compound  system  theory  remark  Zn 2p3/2 chemical shift referenced to the substrate's own Zn 2p3/2 line [eV]
hydroxylated (0001) surface of wurtzite ZnO with 5.6 bridging OH groups per nm²  surface Zn atom (bonded to 3 O, and to S of the adsorbate; 1.4 Å below the adsorbate-free surface's top heavy atom) beside intact adsorbed H2S, adsorbed at a surface density of 0.92 × 10¹⁴ per cm²  HSE06 ΔSCF on r2SCAN+rVV10 geometries  its lab check passed, but had no case like this; the slab has an unscreened polarization field; the slab's own field lowers the top's lines by roughly 0.2 eV against the substrate's; at best metastable, as a reacted form is lower; a bond of the surface opens  0.50